When an O vacancy with 2 neighboring O replaced by 2 N, near the a-Al2O3/a-InGaZnO4 interface (within non-crystalline Al2O3, 5.1 Å from interface no. 1) is calculated with TASK (remark: one site in one model; a metastable level in HSE06; the glass itself may hold the carrier; the defect moves or rebonds away from this site; includes a wider rearrangement of the stack; the same calculation in HSE06 missed its lab check), the +2/+1 CTL referenced to the VBM of amorphous InGaZnO4 is 0.90 eV.
We ran LDA + Kubo-Greenwood on PBEsol geometries on C atoms randomly occupying interstitial sites in TiSi2 (space group Fddd) (6.2 defects per 100 lattice sites, static lattice, directionally averaged) (remark: not checked against measurements; a cell changed shape, which a film might not allow) and found that its electrical resistivity in the T → 0 limit is 130 μΩ cm and its residual resistivity per unit defect concentration is 21 μΩ cm per % of sites.
When the reaction CH3C(CH3)NCCH* → CH3C(CH3)N* + CHC* on Co/Si-terminated CoSi(100) is calculated with rev-vdW-DF2 (remark: not checked against measurements), the reaction energy E_rxn, non-interacting separate adsorbates is -0.25 eV.
We ran PBE0-D3(BJ)/SMD//B3LYP-D4 with no outer waters and a literature proton hydration energy on the complexation equilibrium [PtCl3(OH)(H2O)2] + H⁺ + Cl⁻ ⇌ [PtCl4(H2O)2] + H2O in aqueous medium (remark: not checked against measurements, and ωB97M-V/SMD's mean absolute error on binding constants is 8.1 log units) and found that its decimal logarithm of the equilibrium constant K at 25 °C is 12.5.
When a Zn atom (neighbours O at 1.90, 2.00, 2.01, 2.10 and 2.49 Å; nearest metal Zn at 2.77 Å; 4.0 Å from the defect) at an O vacancy (charge +1; the missing O was bonded to 2 Ga and 1 Zn; nearest metals Ga at 1.6 Å, Zn at 1.8 Å, Ga at 2.0 Å, Ga at 3.3 Å and Ga at 3.4 Å) in amorphous oxide with a metal composition of In:Ga:Zn = 1:1:4 is calculated with LAK on r2SCAN geometries (remark: a learned potential made the glass; it may ionize in a larger cell; this form is never the stable one in HSE06), the integrated s spin density within the atom's PAW sphere is 0.005 electrons, the l = 1 projected spin population in the atom's PAW augmentation sphere is 0.003 electrons and the l = 2 spin population in the atom's PAW augmentation sphere is 0.000 electrons.
When tetrakis(dimethylamido)hafnium adsorbed on a full inhibitor layer of 2,2,6,6-tetramethyl-3,5-heptanedione (enol) (bound by Hthd → C11H19O2* + ½ H2; 1.3 per nm²), less one molecule per cell, on bare Cu(111) (1.48 nm² cell) is calculated with optB88-vdW//r2SCAN+rVV10 (remark: not checked against measurements), the adsorption energy for molecular (undissociated) adsorption, negative if favourable is -1.78 eV.
When Mo Σ7 (321)[-111] symmetric tilt GB (bcc) containing Zn (solute at the Mo site with the most free volume, 1 atom per 0.93 nm²) is calculated with r2SCAN (remark: this method missed its lab check), the ΔE_seg (bulk Mo substitutional reference, negative = exothermic segregation) is -0.14 eV.
We ran ωB97M-V/C-PCM//B3LYP-D4 on the Si–N bond-breaking reaction between H2F3⁻ and a cluster mimicking silicon nitride (Si(NH2)3-NH2) under aqueous conditions (1 M etchant, 3 more waters treated explicitly, associative channel) (remark: this method missed its lab check; ωB97M-V's Si-N barriers are far below those from measured etch rates) and found that its Gibbs free energy barrier at 25 °C (largest rise from the reactants or any preceding minimum) is 31.8 kJ/mol and its log10 of the per-bond transition state theory rate in s⁻¹ at 25 °C in 1 M etchant is 7.2.